DFT results

| crystal | system | functional | remark | Ea(D) of the defect (q = +2, 100–400 °C) [eV] | common logarithm of the pre-exponential diffusion constant D₀ in cm² s⁻¹, charge state +2, 100 to 400 °C |
|---|---|---|---|---|---|
| oxygen vacancy (V_O) in a-InGaZnO4 | structure 2, 168 atoms per cell | HISS + transition-state theory with r²SCAN prefactors | a learned potential made the glass; not checked against measurements | 1.46 | -1.4 |